Calculated properties

Crystal	Space group	Case	Method	Result
MgGa2Te4	I-4	-	r²SCAN+rVV10	V/N 32.0 Å³ per atom
Cu2HgO4	P-1	-	r²SCAN	ρ 7.07 g/cc; formation energy with respect to competing phases 79 meV/atom; cohesion energy 3.29 eV/atom
Ag3PS4	Pmn21	-	r²SCAN+rVV10	ΔHf -0.25 eV/atom
Ta3Si	P42/n	(100) surface	r²SCAN	surface energy γ 2.94 J m⁻²
GaTiTaO6	P42nm	start: r²SCAN	GW (G₀W₀@r²SCAN)	computed bandgap energy 3.79 eV
Ba3SnO5	I4/mcm	-	HSE	computed minimum vertical gap between the valence and conduction bands 2.89 eV; computed Eg (with SOC) 2.88 eV
La8Sc7SbO24	P1	no spin	HSE	computed bandgap energy 3.45 eV
CaBe2Ge2-type LaNi2As2	-	(001) surface plane	r²SCAN	*COOH adsorption energy ΔE from r2SCAN -1.81 eV; *HCOO adsorption energy ΔE from r2SCAN -3.57 eV; E_ads(COOH) − E_ads(HCOO) (r2SCAN) 1.759 eV